DFT results

Ti6Rh5Zn (C2/m)
functional: r²SCAN
nearest neighbours (Ti–Rh): 2.55 Å
nearest neighbours (Ti–Ti): 2.61 Å
nearest neighbours (Ti–Zn): 2.70 Å

C8H6Cl3NO (Pc)
functional: HSE
computed band gap: 4.30 eV

BaTi2F11 (Ima2)
functional: HSE
computed least direct gap: 3.13 eV

Na$_2$CuAsO$_7$C (P2$_1$/m)
functional: r²SCAN
electrons per atom (filled shells, Cu 3d): 9.0
band centre from the valence band top (filled shells, Cu 3d): -2.91 eV
electrons per atom (filled shells, C 2p): 1.3
band centre from the valence band top (filled shells, C 2p): -5.78 eV
electrons per atom (filled shells, As 4s): 0.5
band centre from the valence band top (filled shells, As 4s): -8.48 eV